Computed values

Formula & Case & Theory & Remark & Stiffness coefficient C44 [GPa] & Stiffness coefficient C55 [GPa] & Stiffness coefficient C66 [GPa] \\
\hline
ZrO$_2$ (polar orthorhombic, Pca2_1) with Mg on 3.12% of cation sites and O-site vacancies of which 1.56% of O sites are compensating and 3.12% uncompensated & zero external stress, one Zr$_{31}$MgO$_{61}$ SQS supercell, one domain, index 1 for the long axis and 3 for the polar axis, pointing along P relative to fluorite & DFT-PBEsol & not checked against measurements & 68 & 71 & 103 \\
polar orthorhombic (Pca21) ZrO2 with Y on 6.25% of the cation sites and H on 3.12% of the anion sites & stress-free, one quasi-random Zr30Y2O62H2 cell, single domain, axis 1 the long one and 3 along the polarization as counted from fluorite & DFT-HSE06 & not checked against measurements & 86 & 76 & 113 \\
polar orthorhombic (space group No. 29) HfO$_2$ co-substituted with La (3.12% of cation sites) and Y (3.12% of cation sites) plus compensating O-site vacancies (1.56% of O sites) & zero external stress, one Hf$_{30}$LaYO$_{63}$ SQS supercell, one domain, index 1 for the long axis and 3 for the polar axis, pointing along P relative to fluorite & DFT-r2SCAN & not checked against measurements & 91 & 84 & 121 \\
polar orthorhombic (Pca21) HfO2 with S on 6.25% of the anion sites & stress-free, Hf32O60S4 cell, single domain, axis 1 the long one and 3 along the polarization as counted from fluorite & DFT (LDA) & not checked against measurements & 54 & 97 & 132 \\
polar orthorhombic (Pca21) ZrO2 with Sn on 6.25% of the cation sites & (001) film at 0% biaxial strain, one quasi-random Zr30Sn2O64 cell, single domain, axis 1 the long one and 3 along the polarization as counted from fluorite & DFT (LDA) & not checked against measurements & 87 & 88 & 128 \\
polar Pca2₁ Hf$_{0.5}$Zr$_{0.5}$O$_2$ with cation-site fractions of 6.25% Ca and 12.5% Ta & zero external stress, one Hf$_{13}$Zr$_{13}$Ta$_4$Ca$_2$O$_{64}$ SQS supercell, one domain, index 1 for the long axis and 3 for the polar axis, pointing along P relative to fluorite & r²SCAN+rVV10 & not checked against measurements & 88 & 88 & 126 \\
polar orthorhombic (space group No. 29) HfO$_2$ co-substituted with Y (12.5% of cation sites) and Ge (6.25% of cation sites) plus compensating O-site vacancies (3.12% of O sites) & zero external stress, one Hf$_{26}$Y$_4$Ge$_2$O$_{62}$ SQS supercell, one domain, index 1 for the long axis and 3 for the polar axis, pointing along P relative to fluorite & DFT-HSE06 & not checked against measurements & 64 & 63 & 95 \\
cation–anion codoped Pca2₁ ZrO$_2$ (Al on 3.12% of cation sites, Cl on 1.56% of anion sites) & zero external stress, one Zr$_{31}$AlO$_{63}$Cl SQS supercell, one domain, index 1 for the long axis and 3 for the polar axis, pointing along P relative to fluorite & DFT-r2SCAN & not checked against measurements & 83 & 69 & 108 \\
polar orthorhombic (Pca21) ZrO2 with Na on 6.25% of the cation sites and compensating vacancies on 4.69% of the O sites & stress-free, one quasi-random Zr30Na2O61 cell, single domain, axis 1 the long one and 3 along the polarization as counted from fluorite & DFT-r2SCAN & not checked against measurements & 68 & 65 & 89 \\
polar orthorhombic (Pca21) Hf0.5Zr0.5O2 with Sc on 3.12% of the cation sites and F on 1.56% of the anion sites & stress-free, one quasi-random Zr16Hf15ScO63F cell, single domain, axis 1 the long one and 3 along the polarization as counted from fluorite & DFT-r2SCAN & not checked against measurements & 90 & 88 & 127 \\
polar Pca2₁ ZrO$_2$ with cation-site fractions of 3.12% Ge and 3.12% Sn & zero external stress, one Zr$_{30}$GeSnO$_{64}$ SQS supercell, one domain, index 1 for the long axis and 3 for the polar axis, pointing along P relative to fluorite & DFT-PBEsol & not checked against measurements & 77 & 71 & 109 \\
Pca2₁ Hf$_{0.25}$Zr$_{0.75}$O$_2$ with 3.12% Ba on cation sites, compensated by vacancies on 1.56% of O sites & zero external stress, one Zr$_{24}$Hf$_7$BaO$_{63}$ SQS supercell, one domain, index 1 for the long axis and 3 for the polar axis, pointing along P relative to fluorite & DFT-PBEsol & not checked against measurements & 81 & 79 & 110 \\
polar orthorhombic (Pca21) HfO2 with V on 12.5% of the cation sites and N on 6.25% of the anion sites & stress-free, one quasi-random Hf28V4O60N4 cell, single domain, axis 1 the long one and 3 along the polarization as counted from fluorite & DFT (LDA) & not checked against measurements & 81 & 44 & 103 \\